According to MACE-MPA-0 (machine-learned potential), simple cubic Bi (space group Pm-3m) has a bulk modulus of 41 GPa. In the lab, Bi (I, R-3m) shows a bulk modulus of 31.5 GPa.
At the GGA-PBE level, LaYO3 (space group P3m1) shows a bulk modulus of 121 GPa.